Computed values

ordered Sn$_{0.3}$Si$_{0.7}$ in I-4m2, -0.5% biaxial strain in the (001) plane by PBEsol → softest optical mode frequency at q = 0 (negative if unstable) 28.57 cm⁻¹